Relaxed structures from a DFT study of Si on Zr's site in a stack of amorphous ZrO2 between TiN(001) electrodes with 5.2 more O per nm²

They can include metastable forms and reference structures, such as a clean host or a free molecule. Learned potentials proposed many of the starting structures, and made any amorphous part.

A periodic cell (N65O116SiTi65Zr51), relaxed in r2SCAN:
298
Lattice="10.79 0 0 0 10.79 0 -0.3467 -0.4592 28.3002" pbc="T T T"
Ti 5.017 5.846 0.024
Ti 6.668 8.271 0.029
N 10.372 0.412 0.097
N 7.909 2.067 0.113
N 1.269 2.939 0.138
N 2.909 5.448 0.108
N 7.084 6.226 0.141
N 0.428 7.143 0.094
Ti 2.476 7.513 0.064
N 8.743 8.717 0.139
N 6.237 10.373 0.109
N 3.749 1.258 0.22
N 5.43 3.74 0.15
N 9.586 4.555 0.15
N 4.566 7.885 0.237
N 2.107 9.527 0.245
Ti 4.166 9.929 0.159
N 9.981 2.492 2.145
N 3.328 3.34 2.15
N 8.324 0.007 2.162
Ti 10.397 0.402 2.165
N 1.665 0.843 2.187
Ti 3.717 1.278 2.234
N 5.829 1.667 2.167
Ti 7.927 2.091 2.197
Ti 1.242 2.89 2.203
Ti 5.431 3.745 2.222
N 7.495 4.153 2.18
Ti 9.57 4.577 2.189
N 0.84 5.002 2.154
Ti 2.893 5.39 2.223
N 4.998 5.812 2.179
Ti 7.102 6.218 2.233
N 9.151 6.652 2.168
Ti 0.401 7.101 2.192
N 2.49 7.479 2.17
N 6.668 8.306 2.185
Ti 8.772 8.737 2.182
N 0.01 9.149 2.228
Ti 2.032 9.578 2.247
N 4.166 9.969 2.227
Ti 6.273 10.393 2.233
Ti 4.582 7.871 2.254
Ti 8.314 0.004 4.321
N 10.386 0.428 4.298
N 3.745 1.254 4.34
Ti 5.829 1.663 4.306
N 7.898 2.081 4.306
Ti 9.967 2.499 4.301
N 1.253 2.922 4.314
Ti 3.329 3.338 4.325
N 5.408 3.742 4.322
Ti 7.49 4.154 4.331
N 9.555 4.578 4.311
Ti 0.831 5.003 4.327
N 2.912 5.406 4.324
Ti 4.997 5.826 4.31
N 7.071 6.234 4.336
Ti 9.139 6.655 4.309
N 0.42 7.069 4.324
Ti 2.493 7.473 4.306
Ti 6.663 8.316 4.294
N 8.725 8.724 4.327
N 2.086 9.554 4.34
Ti 4.17 9.961 4.296
N 6.24 10.383 4.33
Ti 1.662 0.841 4.385
N 4.582 7.892 4.353
Ti 0.003 9.141 4.375
N 8.305 0.007 6.449
Ti 10.364 0.453 6.42
Ti 3.773 1.222 6.441
Ti 7.888 2.076 6.403
N 9.964 2.504 6.435
Ti 1.24 2.947 6.414
Ti 5.394 3.734 6.415
Ti 9.543 4.576 6.439
Ti 2.92 5.434 6.425
Ti 0.379 7.047 6.448
Ti 2.145 9.525 6.439
N 4.167 9.961 6.439
N 1.672 0.847 6.478
N 5.817 1.668 6.465
N 3.323 3.324 6.479
N 7.473 4.145 6.461
N 0.832 4.999 6.476
N 4.992 5.815 6.467
Ti 7.078 6.239 6.45
N 9.124 6.657 6.467
N 2.503 7.473 6.452
Ti 4.611 7.913 6.477
N 6.652 8.305 6.475
Ti 8.69 8.706 6.462
N 0.012 9.14 6.486
Ti 6.205 10.368 6.463
N 10.352 0.459 8.44
Ti 1.651 0.882 8.517
N 7.898 2.068 8.496
N 5.381 3.739 8.498
N 9.544 4.554 8.454
N 2.928 5.393 8.479
N 7.059 6.147 8.487
N 0.371 7.077 8.546
N 4.592 7.89 8.486
N 8.75 8.778 8.505
N 2.107 9.547 8.48
N 6.227 10.428 8.457
N 3.748 1.195 8.554
N 1.225 2.932 8.574
Ti 0.04 9.133 8.579
Ti 8.318 0.055 8.68
Ti 3.346 3.374 8.706
Ti 7.499 4.074 8.661
Ti 0.767 5.027 8.703
Ti 5.756 1.655 8.811
Ti 9.957 2.509 8.848
Ti 5.013 5.775 8.779
Ti 2.522 7.425 8.812
Ti 8.944 6.731 9.024
Ti 6.538 8.422 9.079
Ti 4.075 9.933 9.155
O 7.599 7.64 10.416
O 8.137 0.089 10.513
O 1.357 0.986 10.521
O 7.589 3.888 10.517
O 2.744 7.33 10.526
O 5.485 9.242 10.487
O 0.262 9.449 10.493
O 5.794 1.854 10.646
O 3.256 3.315 10.567
O 0.874 4.909 10.56
O 5.214 5.88 10.611
O 9.974 2.582 10.662
O 9.257 5.983 10.681
O 3.153 10.08 10.834
Si 1.553 10.274 11.144
Zr 1.316 2.974 11.31
Zr 7.279 5.69 11.569
Zr 7.89 2.013 11.69
Zr 9.186 9.517 11.876
Zr 3.915 6.719 12.13
Zr 10.607 5.795 12.244
Zr 4.606 2.842 12.261
O 10.248 7.804 12.368
Zr 5.571 9.924 12.415
O 9.32 0.605 12.537
O 7.378 9.007 12.535
O 6.259 4.044 12.645
O 2.608 2.012 12.671
O 1.194 10.125 12.722
O 4.099 8.572 12.839
O 6.353 1.026 12.928
O 3.718 4.705 12.916
O 1.85 6.758 12.915
O 0.879 4.118 12.983
O 6.167 6.639 13.019
O 8.731 5.348 13.1
O 8.476 2.653 13.538
O 4.154 0.05 13.888
Zr 0.535 8.293 14.09
O 9.351 9.336 14.102
Zr 2.183 0.679 14.165
O 4.719 2.79 14.28
O 3.992 6.583 14.323
Zr 2.142 5.268 14.356
Zr 5.44 5.023 14.459
O 0.139 6.207 14.464
Zr 7.501 8.02 14.488
O 5.971 9.25 14.514
Zr 9.194 0.892 14.565
O 0.359 1.428 14.65
Zr 8.454 4.216 14.962
Zr 3.981 8.708 14.952
O 2.082 9.446 14.978
Zr 5.503 1.093 15.133
O 7.18 6.105 15.274
O 7.423 0.814 15.742
O 6.693 3.733 15.765
O 2.511 1.528 15.98
O 9.356 2.615 15.987
O 1.124 4.226 15.987
O 2.2 6.697 15.968
O -0.046 8.177 16.014
O 4.37 4.91 16.284
O 4.568 10.295 16.448
O 9.769 0.029 16.453
O 9.276 5.342 16.513
Zr 0.617 2.358 16.616
O 4.724 7.708 16.59
O 7.487 8.308 16.561
Zr 0.304 6.209 16.692
O 4.905 1.98 16.838
Zr 8.442 1.056 17.639
Zr 3.463 6.355 17.552
Zr 8.035 6.562 17.645
Zr 0.064 9.455 17.602
Zr 5.507 3.695 17.667
O 1.143 0.439 17.777
Zr 5.729 9.065 17.804
Zr 3.331 0.988 17.894
O 9.988 7.431 18.181
O 10.016 2.254 18.423
O 1.461 5.941 18.41
O 6.982 -0.132 18.487
O 1.935 2.655 18.481
O 7.269 2.672 18.457
O 6.598 5.413 18.536
O 1.82 8.759 18.482
O 4.044 4.808 18.744
O 4.483 10.294 19.011
O 9.668 10.386 19.04
O 4.443 7.632 19.054
O 7.158 7.947 19.089
O 4.478 2.256 19.194
O 9.218 5.311 19.194
Zr 0.449 1.21 19.692
O 2.392 0.416 19.933
Zr 0.055 6.527 19.945
Zr 2.934 3.68 20.02
Zr 8.197 3.761 19.979
Zr 3.048 9.059 20.017
Zr 5.957 0.917 20.18
Zr 5.921 6.699 20.422
Zr 8.218 9.37 20.491
O 10.022 8.227 20.726
O 8.014 0.704 20.774
O 6.461 2.76 20.981
O 1.663 7.659 20.999
O 6.224 9.747 20.984
O 1.307 2.579 21.092
O 1.744 5.102 21.086
O 9.528 2.892 21.235
O 7.227 5.119 21.237
O 4.556 5.321 21.349
O 0.241 0.244 21.591
O 10.034 5.593 21.637
O 7.321 7.592 21.599
O 4.39 7.829 21.603
O 3.701 2.942 21.698
O 4.686 0.656 21.824
Zr 2.651 1.105 21.994
O 2.751 9.786 21.985
Zr 2.889 6.355 22.326
Zr 0.502 8.947 22.322
Zr 5.578 3.796 22.434
Zr 0.301 4.045 22.402
O 8.927 9.745 22.446
Zr 9.064 1.144 22.499
Zr 5.018 9.566 22.66
Zr 8.273 6.216 22.763
O 7.742 2.39 23.496
O 9.995 7.642 23.556
O 1.932 7.76 23.558
O 10.411 2.507 23.686
O 6.709 5.107 23.741
O 2.129 1.807 23.841
O 1.479 5.142 23.784
O 9.538 4.951 24.044
O 3.984 5.693 23.981
O 6.62 9.936 23.972
O 1.053 10.091 24.021
O 4.889 2.87 24.066
O 7.521 7.407 24.296
O 3.956 -0.212 24.37
O 9.432 0.292 24.424
O 4.651 8.228 24.395
Zr 8.603 9.189 24.48
Zr 8.629 3.329 24.941
Zr 5.704 6.526 24.926
Zr 0.466 1.056 24.975
Zr 2.453 9.019 25.053
Zr 3.798 1.755 25.162
Zr -0.25 6.435 25.285
Zr 2.714 5.169 25.568
Zr 5.639 9.803 25.783
O 9.945 8.277 26.024
O 1.956 7.092 26.187
O 2.01 1.149 26.337
O 9.809 2.174 26.302
O 7.219 3.633 26.349
O 0.678 4.765 26.316
O 7.745 10.079 26.331
O 5.314 1.004 26.417
O 3.156 3.356 26.354
O 4.606 5.614 26.441
O 8.948 5.903 26.402
O 6.168 7.878 26.491
O 0.816 9.958 26.518
O 3.747 9.4 26.612
Ti -0.257 8.813 27.762
Ti 1.419 0.33 27.967
Ti 7.136 3.682 28.112
Ti 7.952 10.312 28.128
Ti 9.657 2.06 28.167
Ti 0.505 4.535 28.155
Ti 8.807 6.196 28.171
Ti 5.473 1.234 28.293
Ti 2.954 2.89 28.251

A periodic cell (N65O116SiTi65Zr51), relaxed in r2SCAN:
298
Lattice="10.79 0 0 0 10.79 0 -0.3467 -0.4592 28.3002" pbc="T T T"
Ti 5.022 5.85 0.025
Ti 6.672 8.274 0.027
N 10.378 0.417 0.093
N 7.914 2.072 0.113
N 1.273 2.941 0.141
N 2.912 5.452 0.109
N 7.087 6.229 0.136
N 0.433 7.147 0.087
Ti 2.478 7.517 0.062
N 8.75 8.72 0.129
N 6.24 10.376 0.106
N 3.754 1.261 0.221
N 5.435 3.744 0.15
N 9.592 4.555 0.151
N 4.57 7.889 0.234
N 2.111 9.53 0.244
Ti 4.171 9.933 0.161
N 8.329 0.012 2.154
Ti 10.402 0.406 2.166
N 1.671 0.847 2.187
Ti 3.72 1.283 2.234
N 5.835 1.671 2.166
Ti 7.934 2.094 2.199
N 9.987 2.496 2.151
Ti 1.246 2.895 2.207
N 3.332 3.344 2.152
Ti 5.437 3.75 2.223
N 7.501 4.157 2.179
Ti 9.575 4.579 2.188
N 0.846 5.005 2.155
Ti 2.898 5.394 2.222
N 5.002 5.816 2.177
Ti 7.107 6.222 2.23
N 9.157 6.654 2.158
Ti 0.406 7.102 2.191
N 2.495 7.483 2.169
Ti 4.586 7.873 2.25
N 6.673 8.31 2.179
Ti 8.776 8.742 2.174
N 0.016 9.155 2.211
Ti 2.039 9.584 2.247
N 4.17 9.973 2.227
Ti 6.278 10.395 2.232
Ti 8.321 0.009 4.314
N 10.392 0.429 4.3
N 3.752 1.259 4.34
Ti 5.835 1.67 4.307
N 7.905 2.086 4.305
Ti 9.978 2.502 4.313
N 1.261 2.924 4.323
Ti 3.332 3.342 4.326
N 5.414 3.748 4.322
Ti 7.499 4.158 4.332
N 9.563 4.582 4.309
Ti 0.841 5.007 4.329
N 2.917 5.411 4.327
Ti 4.998 5.83 4.307
N 7.077 6.237 4.329
Ti 9.15 6.663 4.297
N 0.426 7.077 4.324
Ti 2.495 7.483 4.307
N 4.586 7.897 4.347
Ti 6.667 8.318 4.285
N 8.733 8.727 4.312
Ti 0.005 9.142 4.347
N 2.088 9.558 4.348
Ti 4.176 9.965 4.295
N 6.246 10.388 4.324
Ti 1.668 0.842 4.384
N 8.306 0.013 6.447
Ti 10.379 0.421 6.424
Ti 3.777 1.228 6.444
Ti 7.899 2.083 6.4
Ti 1.256 2.94 6.428
Ti 5.396 3.744 6.415
Ti 9.556 4.596 6.433
Ti 2.924 5.442 6.437
Ti 7.084 6.244 6.435
Ti 2.142 9.534 6.445
N 4.171 9.965 6.44
Ti 6.208 10.374 6.44
N 1.683 0.841 6.484
N 5.826 1.677 6.464
N 9.977 2.506 6.451
N 3.329 3.332 6.486
N 7.483 4.154 6.46
N 0.842 5.006 6.48
N 4.998 5.822 6.465
N 9.133 6.663 6.452
Ti 0.388 7.078 6.45
N 2.507 7.483 6.458
Ti 4.611 7.918 6.47
N 6.653 8.309 6.458
Ti 8.693 8.709 6.456
N 0.012 9.144 6.46
N 10.356 0.452 8.438
N 9.557 4.576 8.449
N 8.688 8.767 8.443
Ti 1.694 0.794 8.535
N 3.773 1.221 8.535
N 7.912 2.078 8.488
N 5.387 3.755 8.495
N 2.939 5.406 8.494
N 7.073 6.17 8.481
N 0.389 7.075 8.536
N 4.608 7.89 8.462
N 6.21 10.424 8.457
N 1.242 2.934 8.587
Ti 7.523 4.099 8.647
N 2.133 9.563 8.553
Ti 8.295 0.052 8.685
Ti 3.347 3.36 8.725
Ti 0.787 5.063 8.672
Ti 0.006 9.15 8.735
Ti 5.776 1.697 8.781
Ti 9.975 2.497 8.766
Ti 5.011 5.782 8.771
Ti 2.541 7.496 8.825
Ti 8.983 6.727 9.033
Ti 6.618 8.351 9.034
Ti 4.271 9.932 9.151
O 7.66 7.614 10.423
O 10.569 9.282 10.441
O 8.081 0.118 10.518
O 1.398 0.931 10.473
O 7.614 3.917 10.518
O 2.801 7.442 10.54
O 5.537 9.116 10.456
O 5.873 1.914 10.617
O 9.993 2.577 10.624
O 3.248 3.252 10.603
O 0.891 4.933 10.555
O 5.228 5.874 10.607
O 9.299 5.968 10.697
O 3.694 10.556 11.032
Zr 1.229 3.011 11.219
Si 2.256 0.211 11.63
Zr 7.917 2.016 11.648
Zr 7.31 5.705 11.559
Zr 9.146 9.528 11.886
Zr 3.924 6.711 12.117
Zr 4.698 2.834 12.247
Zr 10.622 5.789 12.258
Zr 5.505 9.945 12.362
O 9.334 0.633 12.526
O 2.51 1.629 12.54
O 10.191 7.772 12.466
O 7.319 9.003 12.539
O 6.265 4.028 12.66
O 1.439 10.094 12.69
O 4.095 8.558 12.844
O 6.271 1.052 12.905
O 3.733 4.686 12.926
O 1.849 6.73 12.902
O 0.937 4.057 12.955
O 6.159 6.617 13.02
O 8.741 5.313 13.101
O 8.455 2.643 13.541
O 4.096 -0.003 13.941
Zr 0.536 8.266 14.082
O 9.34 9.393 14.114
O 4.602 2.696 14.241
O 3.981 6.59 14.315
Zr 2.165 0.614 14.412
Zr 2.167 5.259 14.369
Zr 5.443 5.055 14.453
O 0.164 6.173 14.466
Zr 7.49 8.074 14.489
O 5.949 9.292 14.534
Zr 9.19 0.899 14.559
O 0.361 1.44 14.7
Zr 8.44 4.212 14.953
Zr 3.978 8.7 14.958
Zr 5.488 1.052 15.131
O 2.042 9.454 15.096
O 7.183 6.137 15.281
O 7.419 0.813 15.727
O 6.653 3.739 15.718
O 9.337 2.629 15.997
O 1.123 4.237 16.007
O 2.195 6.718 15.96
O -0.087 8.164 15.991
O 2.506 1.619 16.085
O 4.336 4.904 16.249
O 9.758 0.039 16.46
O 9.267 5.342 16.505
O 4.526 10.292 16.474
O 4.733 7.7 16.583
O 7.474 8.342 16.569
Zr 0.577 2.401 16.681
Zr 0.293 6.213 16.689
O 4.923 1.96 16.844
Zr 3.453 6.353 17.548
Zr 8.42 1.051 17.638
Zr 5.495 3.692 17.647
Zr 8.016 6.574 17.618
Zr 0.047 9.46 17.596
O 1.121 0.457 17.796
Zr 5.712 9.068 17.813
Zr 3.322 1.003 17.951
O 9.977 7.436 18.175
O 9.986 2.261 18.443
O 7.259 2.688 18.444
O 1.456 5.958 18.405
O 6.958 -0.124 18.483
O 1.894 2.672 18.541
O 6.573 5.428 18.498
O 1.801 8.776 18.484
O 4.022 4.789 18.713
O 4.42 7.628 19.047
O 4.474 10.293 19.037
O 9.648 10.375 19.035
O 7.14 7.946 19.087
O 4.471 2.262 19.205
O 9.205 5.31 19.182
Zr 0.436 1.225 19.721
O 2.381 0.421 19.949
Zr 0.037 6.524 19.942
Zr 8.203 3.752 19.973
Zr 3.031 9.051 20.022
Zr 2.938 3.698 20.055
Zr 5.954 0.911 20.196
Zr 5.915 6.692 20.415
Zr 8.213 9.363 20.495
O 10.009 8.217 20.729
O 8.009 0.696 20.773
O 6.466 2.754 20.985
O 1.65 7.659 20.999
O 6.22 9.742 20.99
O 1.313 2.576 21.13
O 1.73 5.107 21.089
O 9.535 2.872 21.223
O 7.217 5.118 21.219
O 4.533 5.3 21.317
O 0.23 0.234 21.594
O 10.017 5.578 21.629
O 7.312 7.586 21.596
O 4.389 7.814 21.603
O 3.704 2.935 21.716
O 4.69 0.656 21.837
Zr 2.654 1.098 22.016
O 2.761 9.779 21.986
Zr 2.881 6.356 22.331
Zr 0.49 8.939 22.331
Zr 5.575 3.793 22.435
Zr 0.295 4.044 22.415
O 8.919 9.738 22.448
Zr 9.058 1.138 22.506
Zr 5.013 9.558 22.665
Zr 8.267 6.212 22.758
O 7.742 2.389 23.499
O 9.993 7.637 23.554
O 1.928 7.76 23.558
O 10.407 2.501 23.686
O 6.703 5.11 23.729
O 1.477 5.141 23.783
O 2.129 1.814 23.852
O 9.537 4.946 24.04
O 3.985 5.688 23.971
O 6.616 9.931 23.973
O 1.059 10.096 24.014
O 4.894 2.871 24.071
O 7.521 7.402 24.293
O 3.953 -0.21 24.369
O 9.435 0.284 24.424
O 4.644 8.225 24.395
Zr 8.598 9.185 24.489
Zr 8.63 3.327 24.946
Zr 5.702 6.528 24.925
Zr 0.467 1.054 24.98
Zr 2.449 9.02 25.06
Zr 3.801 1.757 25.171
Zr -0.254 6.432 25.292
Zr 2.716 5.167 25.57
Zr 5.639 9.806 25.787
O 9.945 8.276 26.022
O 1.961 7.093 26.186
O 2.012 1.148 26.338
O 9.811 2.173 26.3
O 7.219 3.634 26.347
O 0.683 4.764 26.315
O 7.745 10.082 26.329
O 5.318 1.006 26.417
O 3.157 3.357 26.357
O 4.605 5.616 26.437
O 8.949 5.896 26.4
O 6.169 7.88 26.486
O 0.82 9.956 26.514
O 3.748 9.405 26.612
Ti -0.255 8.814 27.766
Ti 1.422 0.331 27.968
Ti 7.139 3.685 28.113
Ti 7.957 10.316 28.129
Ti 9.662 2.062 28.167
Ti 0.509 4.537 28.158
Ti 8.811 6.201 28.175
Ti 5.477 1.237 28.295
Ti 2.959 2.893 28.261

A periodic cell (N65O116SiTi65Zr51), relaxed in r2SCAN:
298
Lattice="10.79 0 0 0 10.79 0 -0.3467 -0.4592 28.3002" pbc="T T T"
Ti 5.021 5.877 0.034
Ti 6.664 8.305 0.032
N 10.371 0.444 0.115
N 7.907 2.099 0.124
N 1.267 2.968 0.149
N 2.907 5.479 0.119
N 0.428 7.179 0.11
Ti 2.472 7.543 0.072
N 8.744 8.753 0.149
N 6.235 10.404 0.115
N 3.744 1.291 0.226
N 5.432 3.773 0.158
N 9.587 4.582 0.164
N 7.083 6.257 0.153
N 4.565 7.919 0.244
Ti 4.162 9.962 0.163
N 2.101 9.563 0.257
N 8.324 0.044 2.18
Ti 10.396 0.438 2.179
N 1.664 0.878 2.212
Ti 3.716 1.317 2.241
N 5.829 1.703 2.177
Ti 7.928 2.124 2.211
N 9.982 2.526 2.166
Ti 1.241 2.924 2.222
N 3.328 3.375 2.163
Ti 5.436 3.78 2.232
N 7.498 4.188 2.196
Ti 9.571 4.608 2.204
N 0.841 5.037 2.17
Ti 2.894 5.426 2.234
N 4.998 5.848 2.19
Ti 7.102 6.256 2.247
N 9.154 6.688 2.182
Ti 0.403 7.138 2.208
N 2.491 7.516 2.183
N 6.668 8.343 2.195
Ti 8.773 8.779 2.196
N 4.164 10.006 2.236
Ti 6.27 10.426 2.247
Ti 4.582 7.906 2.259
N 0.011 9.187 2.253
Ti 2.034 9.616 2.262
Ti 8.314 0.045 4.342
N 10.388 0.467 4.325
N 3.746 1.293 4.35
Ti 5.83 1.702 4.322
N 7.902 2.12 4.319
Ti 9.974 2.534 4.325
N 1.256 2.958 4.339
Ti 3.329 3.377 4.336
N 5.41 3.783 4.328
N 9.562 4.617 4.324
Ti 0.838 5.042 4.346
N 2.914 5.447 4.34
Ti 4.995 5.865 4.319
N 7.075 6.274 4.348
Ti 9.147 6.697 4.322
N 0.424 7.11 4.343
Ti 2.495 7.52 4.322
Ti 6.664 8.354 4.306
N 8.727 8.764 4.339
Ti 4.171 10.001 4.308
N 6.242 10.422 4.346
Ti 1.665 0.876 4.408
Ti 7.494 4.192 4.355
N 4.583 7.931 4.36
Ti 0.005 9.182 4.402
N 2.087 9.594 4.37
Ti 7.902 2.112 6.417
Ti 1.249 2.976 6.444
Ti 5.389 3.789 6.42
Ti 9.566 4.626 6.446
Ti 2.917 5.482 6.45
N 4.17 10.002 6.436
N 8.302 0.052 6.48
Ti 10.375 0.489 6.46
N 1.677 0.878 6.532
Ti 3.764 1.266 6.46
N 5.822 1.714 6.476
N 9.973 2.544 6.463
N 3.325 3.371 6.488
N 7.481 4.198 6.474
N 0.844 5.041 6.499
N 4.998 5.856 6.469
Ti 7.086 6.296 6.45
N 9.135 6.702 6.476
Ti 0.388 7.1 6.468
N 2.502 7.522 6.473
Ti 4.607 7.948 6.506
N 6.652 8.348 6.491
Ti 8.688 8.755 6.479
N 0.016 9.184 6.521
Ti 2.16 9.575 6.48
Ti 6.196 10.404 6.476
N 10.351 0.498 8.477
N 3.753 1.295 8.522
N 7.905 2.115 8.516
N 5.387 3.801 8.48
N 9.563 4.609 8.461
N 2.935 5.447 8.505
N 7.08 6.243 8.532
N 4.598 7.865 8.462
N 8.723 8.826 8.497
N 6.206 10.463 8.495
Ti 1.681 0.845 8.594
N 1.244 2.957 8.621
Ti 7.514 4.16 8.598
N 0.376 7.125 8.59
Ti -0.006 9.174 8.608
N 2.143 9.613 8.59
Ti 8.285 0.105 8.721
Ti 3.346 3.389 8.711
Ti 0.807 5.086 8.722
Ti 5.77 1.759 8.759
Ti 9.974 2.557 8.845
Ti 5.002 5.822 8.797
Ti 2.549 7.535 8.86
Ti 9.029 6.731 9.051
Ti 6.607 8.376 9.053
Ti 4.245 10.045 9.279
O 7.587 3.946 10.48
O 7.805 7.73 10.512
O 5.56 8.974 10.459
O -0.109 9.469 10.531
O 8.049 0.158 10.587
O 5.859 2.027 10.58
O 3.281 3.308 10.578
O 0.916 4.943 10.582
O 5.246 5.889 10.632
O 2.819 7.47 10.565
O 1.275 0.936 10.65
O 9.946 2.621 10.661
O 9.264 5.919 10.702
O 3.994 -0.011 10.878
Zr 1.366 2.997 11.309
Si 0.466 -0.161 11.519
Zr 7.799 2.136 11.535
Zr 7.283 5.66 11.599
Zr 8.835 9.216 11.787
Zr 3.94 6.713 12.151
O 9.874 0.314 12.31
Zr 4.61 2.757 12.274
Zr 10.597 5.733 12.261
Zr 5.327 10.033 12.278
O 10.134 7.742 12.421
O 6.317 3.984 12.648
O 7.096 9.043 12.6
O 2.594 2.034 12.713
O 1.292 9.992 12.75
O 6.188 1.086 12.852
O 3.751 4.683 12.921
O 1.84 6.74 12.916
O 4.06 8.568 12.866
O 0.887 4.085 12.983
O 8.741 5.188 13.097
O 6.175 6.597 13.06
O 8.509 2.397 13.421
O 4.102 0.025 13.938
Zr 0.545 8.232 14.053
O 9.129 9.333 14.06
Zr 2.174 0.635 14.156
O 4.724 2.775 14.3
O 3.987 6.561 14.331
Zr 2.157 5.23 14.36
O 0.146 6.139 14.45
Zr 9.234 0.721 14.472
Zr 5.44 4.975 14.475
O 0.34 1.371 14.609
Zr 7.365 8.052 14.555
O 5.891 9.3 14.697
Zr 8.455 4.081 14.934
Zr 3.935 8.684 14.988
O 2.03 9.407 15.033
Zr 5.501 1.041 15.12
O 7.148 6.097 15.346
O 7.44 0.761 15.667
O 6.702 3.675 15.742
O 9.351 2.527 15.923
O -0.119 8.12 15.944
O 2.482 1.5 15.971
O 1.121 4.176 15.97
O 2.176 6.661 15.964
O 4.36 4.869 16.288
O 9.772 -0.031 16.392
O 9.254 5.247 16.472
O 4.446 10.275 16.528
Zr 0.61 2.304 16.593
O 4.693 7.667 16.608
O 7.468 8.293 16.62
Zr 0.27 6.148 16.659
O 4.906 1.933 16.818
Zr 8.426 1.004 17.572
Zr 3.433 6.314 17.563
Zr 7.998 6.497 17.591
Zr 0.062 9.392 17.555
Zr 5.484 3.641 17.674
O 1.133 0.379 17.756
Zr 5.703 9.023 17.812
Zr 3.327 0.913 17.872
O 9.975 7.376 18.139
O 6.959 -0.16 18.449
O 9.999 2.187 18.371
O 7.262 2.621 18.427
O 1.435 5.883 18.391
O 1.895 2.607 18.469
O 6.592 5.348 18.528
O 1.805 8.697 18.47
O 4.028 4.767 18.751
O 9.655 10.32 18.985
O 4.414 7.577 19.064
O 7.13 7.894 19.093
O 4.486 10.243 19.058
O 4.46 2.209 19.167
O 9.217 5.263 19.174
Zr 0.432 1.158 19.661
O 2.372 0.367 19.919
Zr 0.035 6.482 19.921
Zr 2.898 3.626 19.994
Zr 8.178 3.723 19.953
Zr 3.028 9.011 20.021
Zr 5.957 0.875 20.159
Zr 5.913 6.665 20.427
Zr 8.218 9.325 20.472
O 8.024 0.666 20.739
O 10.011 8.187 20.709
O 6.448 2.726 20.95
O 1.648 7.619 21.001
O 6.241 9.725 20.995
O 1.286 2.533 21.077
O 1.733 5.062 21.07
O 9.516 2.863 21.21
O 7.223 5.082 21.23
O 4.554 5.3 21.374
O 0.22 0.202 21.57
O 10.024 5.562 21.637
O 7.314 7.559 21.601
O 4.384 7.811 21.604
O 3.688 2.909 21.671
O 4.679 0.63 21.809
Zr 2.642 1.076 21.978
O 2.741 9.757 21.989
Zr 2.873 6.318 22.324
Zr 0.485 8.912 22.319
Zr 5.577 3.762 22.417
Zr 0.298 4.013 22.387
O 8.921 9.714 22.437
Zr 9.055 1.117 22.471
Zr 5.014 9.551 22.653
Zr 8.261 6.185 22.763
O 7.72 2.374 23.461
O 9.981 7.619 23.555
O 1.921 7.73 23.557
O 10.393 2.485 23.672
O 6.684 5.096 23.732
O 2.112 1.779 23.826
O 1.482 5.102 23.771
O 3.969 5.708 23.997
O 6.612 9.922 23.974
O 1.037 10.06 24.023
O 4.862 2.868 24.055
O 9.516 4.934 24.069
O 7.512 7.391 24.296
O 3.957 -0.206 24.367
O 9.409 0.287 24.411
O 4.629 8.233 24.406
Zr 8.589 9.179 24.475
Zr 8.614 3.292 24.918
Zr 5.695 6.527 24.927
Zr 0.454 1.032 24.965
Zr 2.465 9.001 25.036
Zr 3.774 1.758 25.16
Zr -0.279 6.439 25.297
Zr 2.706 5.18 25.574
Zr 5.628 9.821 25.785
O 9.942 8.295 26.02
O 1.962 7.111 26.198
O 1.99 1.172 26.332
O 9.804 2.17 26.302
O 7.232 3.647 26.348
O 0.67 4.791 26.329
O 7.739 10.103 26.334
O 5.303 1.026 26.419
O 3.151 3.369 26.361
O 8.935 5.944 26.428
O 4.603 5.627 26.451
O 6.162 7.897 26.493
O 0.794 9.989 26.526
O 3.733 9.425 26.616
Ti -0.261 8.845 27.762
Ti 1.413 0.365 27.967
Ti 7.946 -0.449 28.128
Ti 7.14 3.712 28.111
Ti 9.659 2.089 28.166
Ti 0.502 4.564 28.17
Ti 8.805 6.232 28.197
Ti 5.471 1.266 28.293
Ti 2.954 2.928 28.265
